First-principles data

Calculations on the (01-15) surface of α-Sr3(PO4)2 (R-3m) (ending in O over 2 O, from the bulk band edges) with r²SCAN yield an E_vac − E_CBM of 0.60 eV.

Calculations on the (100) face of wurtz-stannite AgCd2GaSe4 (Pmn2_1) (terminated by AgGaSe2 over Se, from the bulk band edges) with r²SCAN+rVV10 yield an E_vac − E_CBM of 4.82 eV.

With r²SCAN+U, we obtain for the (11-22) surface of SrFeRuO6 (P312) (ending in O over 2 O, from the bulk band edges) an E_vac − E_CBM of 5.50 eV.

Calculations on the (101) surface of In2GeTe (I-42d) (ending in half a plane of Te over In, from the bulk band edges) with r²SCAN+rVV10 yield an E_vac − E_CBM of 4.90 eV.